Simulation summary

Task: estimate the r2SCAN+rVV10 result for a short-circuited Pt(001)/BaTiO$_{3}$(001)/Pt(001) capacitor with a tetragonal P4mm film (N = 17 cation planes, BaO-terminated, fcc Pt with the film's in-plane lattice constant, sharp-interface single-domain model, Sr on all terminal cation sites of the top interface, upward polarization, plane numbering starting at the bottom interface) (remark: not checked against measurements).
Answer: out-of-plane polar cation-anion offset in cation plane 7 0.12 Å, out-of-plane polar cation-anion offset in cation plane 8 0.14 Å, out-of-plane polar cation-anion offset in cation plane 9 0.12 Å, out-of-plane polar cation-anion offset in cation plane 10 0.14 Å, out-of-plane polar cation-anion offset in cation plane 11 0.12 Å and out-of-plane polar cation-anion offset in cation plane 12 0.14 Å

Q: What does r2SCAN+rVV10 give for the short-circuited ZrB$_{2}$/wz-Ga$_{0.67}$Sc$_{0.33}$N/ZrB$_{2}$ heterostructure (B-terminated electrodes, all layers (0001)-oriented) (N = 8 cation planes, zigzag-chain ordering of the minority cation, ZrB$_{2}$ (AlB$_{2}$ type) strained to the film, sharp interfaces, monodomain, planes counted along P) (remark: not checked against measurements)?
A: The out-of-plane polar cation-anion offset in cation plane 7 is 0.59 Å and the out-of-plane polar cation-anion offset in cation plane 8 is 0.63 Å.